DFT results

We ran DFT (PBEsol) on Li3Lu3Se5S [Cm] and found that its total (electronic + ionic) dielectric constant is 18.7.
When KAg3ZrSeS3 [R3m] is calculated with DFT (PBEsol), the total (electronic + ionic) dielectric constant is 7.1.
We ran r2SCAN+D3(BJ)-ATM on CsRbAu2O2 (cesium rubidium gold oxide) [Immm] and found that its total (electronic + ionic) dielectric constant is 6.7.
We ran DFT (PBEsol) on Ba3Be3As2PH3 [R3] and found that its total (electronic + ionic) dielectric constant is 14.7.